DFT results

[rev-vdW-DF2] otherwise uncovered (001) face of silicon in its 2×1 reconstruction, band of the symmetric Si-H stretch of SiH2 bonded to Ge and Si (one mode per cell) at the reacting site before the step SiH2* → SiH* + H* (bridging neighbouring atoms of two dimers in one row (Si and Ge)), cell area 2.4 nm² (remark: not checked against measurements): IR intensity per cell with the field normal to the surface = 28 km/mol
[rev-vdW-DF2] α-cristobalite SiO2(101) with 4.9 single silanols per nm², band of the symmetric Hf-C stretch of CH bonded to two C and Hf (mixed with the skeletal bend at N bonded to two C and Hf; skeletal bend at HfH bonded to five C, N and O; 2 modes per cell) at the reacting site after the step O-Hf(C5H5)(NMe2)2* → O-HfH(C5H5)(NMe2)* + MeN=CH2 (earlier: HfCp(NMe2)3 binds at O-H and loses NMe2 as HNMe2), 1.6 nm² cell (remark: not checked against measurements; the product may have lower forms; less sure, as it couples to atoms that were held): IR intensity per cell with the field normal to the surface = 1.7 km/mol
[PBEsol] β-Si3N4(0001) with NH2 and NH coverages of 6.0 and 6.0 nm⁻², band of the N-H stretch of weakly hydrogen-bonded NH bonded to two Si (one mode per cell) at the reacting site before the step N-H* + SiH3(NiPr2) → N-SiH3* + HNiPr2, cell area 1.5 nm² (remark: not checked against measurements): IR intensity per cell with the field normal to the surface = 19 km/mol